{"formula": "monoclinic NaAu4Ga2", "sg": "P21/c, #14", "xc": "r2SCAN meta-GGA", "first-neighbor distance r(Au–Ga) [Å]": 2.55, "first-neighbor distance r(Na–Au) [Å]": 3.01}
{"formula": "BaAgTe2", "sg": "P4/nmm", "xc": "r²SCAN+rVV10", "interband contribution to ε2 at 3 eV": 6.7, "interband contribution to ε2 at 5 eV": 8.7}
{"formula": "orthorhombic Cu6InGe", "sg": "Pmm2, #25", "xc": "r2SCAN meta-GGA", "heat of formation [eV atom⁻¹]": 0.01}
{"formula": "monoclinic PdZn2", "sg": "C2/c, #15", "xc": "r2SCAN meta-GGA", "absorption cross section per unit volume of a small sphere in water from 400 to 700 nm [μm²/μm³]": 21, "absorption cross section per unit volume of a small sphere in water from 700 to 1350 nm [μm²/μm³]": 4.9}
{"formula": "monoclinic CuMg(SeO3)2", "sg": "C2/m, #12", "xc": "r²SCAN + SOC", "orbital moment μL of Cu for spins parallel to [−0.01 1 −0.03] [μB]": 0.023, "orbital moment μL of Cu for spins parallel to [0.18 0.04 1] [μB]": 0.024}
{"formula": "Na2Tl2B10O17", "sg": "C2/c", "xc": "r2SCAN meta-GGA", "average Bader volume of Na [Å³]": 8.5, "average Bader volume of Tl [Å³]": 33.5, "average Bader volume of B [Å³]": 1.4, "average Bader volume of O [Å³]": 15.4}
{"formula": "MgAuBi", "sg": "F-43m", "xc": "r²SCAN+rVV10", "perceptual lightness L*": 74, "CIELAB a*": 0.00, "CIELAB b*": -7, "C* (CIELAB color)": 7}
{"formula": "rhombohedral RbPrIn2Br6", "sg": "R3, #146", "xc": "r²SCAN+rVV10 shifted to the HSE06 gap", "remark": "4f levels left out", "energy at which direct absorption first reaches 1 per micrometre [eV]": 4.03, "theoretical offset of the absorption onset above the band gap [eV]": 0.20, "energy at which direct absorption first reaches 10 per micrometre [eV]": 4.03, "α_dir(589 nm) [per μm]": 0.00, "η_max of an ideal 0.5 μm thick solar cell (direct transitions only) [%]": 0.0}
{"formula": "tetragonal WFe3Al2", "sg": "P4/mmm, #123", "xc": "r2SCAN meta-GGA", "resistivity–mean free path product along the worst axis [×10⁻¹⁶ Ω m²]": 35.7}
{"formula": "CeBr2", "sg": "R3m", "xc": "r²SCAN+rVV10", "effective mass of conduction electrons within the a–b plane [m_e]": 38}
{"formula": "orthorhombic V5Al", "sg": "Cmmm, #65", "xc": "r2SCAN meta-GGA", "resistivity–mean free path product along the worst axis [×10⁻¹⁶ Ω m²]": 39.3}
{"formula": "Li2SiF6", "sg": "P321", "xc": "r²SCAN + SOC", "valence-band spin splitting Δv [meV]": 0.00, "spin splitting of the conduction band [meV]": 0.00}
{"formula": "trigonal RbTbGeBr6", "sg": "P312, #149", "xc": "r²SCAN+rVV10", "effective mass of conduction electrons within the a–b plane [m_e]": 1.4, "conduction-band effective mass along c [m_e]": 1.6}
{"formula": "CsMnThS3", "sg": "Cmcm", "xc": "r²SCAN+rVV10", "Cs 5p orbital occupancy per atom": 6.0, "EF-referenced center of mass of the occupied Cs 5p partial DOS [eV]": -10.00, "Mn 3d orbital occupancy per atom": 5.5, "EF-referenced center of mass of the occupied Mn 3d partial DOS [eV]": -3.39, "Th 6d orbital occupancy per atom": 2.5, "Th 5f orbital occupancy per atom": 0.6}
{"formula": "Sc4SiPTe2", "sg": "P2/m", "xc": "r2SCAN meta-GGA", "absorption cross section per unit volume of a small sphere in water from 400 to 700 nm [μm²/μm³]": 14, "absorption cross section per unit volume of a small sphere in water from 700 to 1350 nm [μm²/μm³]": 5.1}
{"formula": "triclinic MnMoF6", "sg": "P-1, #2", "xc": "r²SCAN+U", "cell volume per atom [Å³/atom]": 14.2}
{"formula": "monoclinic Mg4Cu2In3", "sg": "C2/m, #12", "xc": "r2SCAN meta-GGA", "interband contribution to ε2 at 3 eV": 9.5, "interband contribution to ε2 at 5 eV": 2.4}
{"formula": "monoclinic La2WO6", "sg": "C2/c, #15", "xc": "r2SCAN meta-GGA", "modulus of rigidity [GPa]": 49.3, "Young's modulus (Y) [GPa]": 128, "Poisson ratio": 0.30, "ρ_calc [g/cm^3]": 7.00, "bulk modulus B [GPa]": 106, "universal elastic anisotropy index": 0.27}
{"formula": "orthorhombic Ba2SrPbS4", "sg": "Imma, #74", "xc": "r2SCAN meta-GGA", "Eg (r2SCAN, no SOC) [eV]": 2.45}
{"formula": "LaPdPt2Al2", "sg": "P-3m1", "xc": "r2SCAN meta-GGA", "real permittivity ε′ at 633 nm": -5.3, "imaginary part of the dielectric function at 633 nm": 20}
{"formula": "triclinic C20H20CdN2O8", "sg": "P-1, #2", "xc": "r²SCAN+rVV10", "energy above the convex hull [meV/atom]": 189, "atomisation energy per atom [eV atom⁻¹]": 4.96, "ρ_calc [g/cm^3]": 1.88}
{"formula": "monoclinic Y2CoSn2", "sg": "C2/m, #12", "xc": "r2SCAN meta-GGA", "mean Bader charge on yttrium atoms [e]": 1.58, "mean Bader charge on cobalt atoms [e]": -0.84, "mean Bader charge on tin atoms [e]": -1.16}
{"formula": "orthorhombic ScCuGe2", "sg": "Cmcm, #63", "xc": "r2SCAN meta-GGA", "ρ_calc [g/cm^3]": 6.20}
{"formula": "orthorhombic SrGeO3", "sg": "P212121, #19", "xc": "r2SCAN meta-GGA", "Vzz(Sr) [×10²¹ V/m²]": 5.44, "Sr quadrupolar asymmetry parameter ηQ": 0.62, "magnitude of the Sr quadrupole coupling constant [MHz]": 40.1, "highest Sr NQR frequency [MHz]": 6.48, "Vzz(Ge) [×10²¹ V/m²]": -13.2, "Ge quadrupolar asymmetry parameter ηQ": 0.87}
{"formula": "Cs5KF6", "sg": "C2/m", "xc": "r2SCAN meta-GGA", "effective electron mass at 8° to the a* axis [m_e]": 0.44, "electron effective mass along b [m_e]": 0.45, "effective electron mass at 8° to the c direction [m_e]": 0.46}
{"formula": "orthorhombic FrFeVF6", "sg": "Imma, #74", "xc": "r²SCAN+U", "largest sphere-integrated spin magnetisation [μB]": 3.45, "energy of the lowest competing magnetic order relative to the lowest altermagnetic order [meV per magnetic atom]": -0.1}
{"formula": "orthorhombic Na2CaWF8", "sg": "Pmmm, #47", "xc": "r²SCAN+U shifted to the HSE06 gap", "refractive index along the a axis at 589 nm": 1.58, "refractive index along the b axis at 589 nm": 1.55, "nc(589 nm)": 1.57}
{"formula": "monoclinic Ag5Au2", "sg": "C2/c, #15", "xc": "r2SCAN meta-GGA", "Drude plasma energy ħΩ_p [eV]": 7.52, "rms band velocity at the Fermi level [×10⁵ m/s]": 12.0, "ρλ [×10⁻¹⁶ Ω m²]": 10.8, "minimum unscreened plasma frequency [eV]": 7.26, "ωp,max [eV]": 7.65, "ρλ product along the best axis [×10⁻¹⁶ Ω m²]": 10.3}
{"formula": "Y2ScAl3", "sg": "P4/mmm", "xc": "r2SCAN meta-GGA", "interband ε2 averaged over 800–2500 nm": 24}
{"formula": "Mn", "sg": "P4132", "xc": "r2SCAN meta-GGA", "perceptual lightness L*": 78, "CIELAB a*": 1, "CIELAB b*": 3, "C* (CIELAB color)": 3}
{"formula": "monoclinic SrBi3", "sg": "C2/m, #12", "xc": "r²SCAN+rVV10", "interband ε2 averaged over 800–2500 nm": 22}
{"formula": "orthorhombic Pr4C2Cl5", "sg": "Immm, #71", "xc": "r2SCAN meta-GGA", "perceptual lightness L*": 61, "CIELAB a*": 8, "CIELAB b*": -7, "C* (CIELAB color)": 10}